First-principles data

* H in the Σ = 5 (210) symmetric tilt boundary of fcc Rh, tilt axis [001], interstitial, 6.19 solute atoms per nm²: r2SCAN + Landauer transport (remark: this method missed its lab check on pure metals' clean boundaries; may not be converged) change in specific resistance relative to the clean grain boundary 0.011 fΩ m², resistance-area product 0.320 fΩ m², mean electron reflectivity 43.0 %, specific Landauer conductance (per unit area) 1.343 ×10¹⁵ S/m²
* interstitial F in non-crystalline InGaZnO4, at a site where it rests at charge -1 as a fluoride ion, with F bonded to Zn at 2.08 Å, In at 2.20 Å, Zn at 2.39 Å, Zn at 2.50 Å, Fermi level at the conduction band minimum, against ½F2: HISS (remark: a learned potential made the glass; not checked against measurements; one site in one model) E_form, charge state -1 -3.78 eV
* β-Si3N4(0001) with 6.0 OH and 6.0 NH per nm², carrying the product of O-H* + MoCl5 → O-MoCl4* + HCl, reaction MoCl4* + H2 → MoHCl3* + HCl, 1.50 nm² cell: r2SCAN+rVV10 (remark: the precursor's own reaction is doubtful; the slab has a lower form) H–Cl separation at the saddle point for the bond that forms 1.44 angstrom, Mo–H separation at the saddle point for the bond that forms 1.78 angstrom, H-H separation in the transition state, bond broken in the reaction 1.08 angstrom, Mo–Cl separation at the saddle point for the bond that breaks 2.78 angstrom, lower bound on the magnitude of the imaginary vibrational frequency at the transition state 103 cm-1, zero-point correction to the TS energy referenced to the separated reactants 0.11 eV
* dangling bond of Si3≡C• type near the Al2O3/4H-SiC(0001) interface, 0.9 Å into the 4H-SiC from interface 2, the C face, (000-1), of 4H-SiC against Al2O3, total charge +1, reaction: among the atoms of C-H + H in a bond of the channel, a step that breaks C-Si, C-H and Al-H and forms C-H and C-Al: HISS + transition-state theory with a kT/h prefactor (remark: one path at one site in one model; a more direct path may be much lower; the reactants have a lower arrangement; the same calculation in HSE06 missed its lab check) decadic logarithm of the forward rate constant in 1/s, corrected for zero-point energy, at 125 °C -8.5, decadic logarithm of the forward rate constant in 1/s, corrected for zero-point energy, at 400 °C 0.5
* aqueous-phase Si–Br scission of SiH3-Br by HF, 3 further explicit waters, etchant at 1 mol/L, an alternative to the lowest path found, direct path with no adduct: ωB97M-V/C-PCM//B3LYP-D4 (remark: this method missed its lab check) Gibbs energy of activation at 25 °C taken as the largest increase from the reactants or any preceding minimum 28.9 kJ/mol
* cadmoselite (cadmium(II) selenide), interstitial carbon: r2SCAN+rVV10 Bader charge of the C atom in charge state +3 -0.60 e, Bader charge of the C atom in charge state +2 -0.59 e, Bader charge of the C atom in charge state +1 -0.71 e, Bader charge of the C atom in charge state 0 -0.80 e
* Mo(321) with adsorbed cyclo-CH2CH2CH2CH2CH: RPBE//rev-vdW-DF2 (remark: the same calculation in rev-vdW-DF2 missed its lab check) E_f (vs. CH4(g), H2(g)) 4.13 eV
* AlN(0001), with NH2 on three in four of the top Al atoms and NH3 on the rest, reaction N-H* + Ru(EtCp)(NC4H4) → N-Ru(EtCp)* + pyrrole (Ru(EtCp)(NC4H4) = (ethylcyclopentadienyl)(pyrrolyl)ruthenium), 1.00 nm² cell, gas at 10 Pa: transition-state theory on optB88-vdW//r2SCAN+rVV10 (remark: r2SCAN+rVV10 missed its lab check on sticking probabilities; a higher saddle may lie on the way; other bonds change too; the polar slab has an unscreened field) log10(r_net / s⁻¹) per site at 150 °C, competing reactions neglected -14.2, log10(r_net / s⁻¹) per site at 250 °C, competing reactions neglected -11.6, log10(r_net / s⁻¹) per site at 350 °C, competing reactions neglected -9.7, log10(r_net / s⁻¹) per site at 450 °C, competing reactions neglected -8.4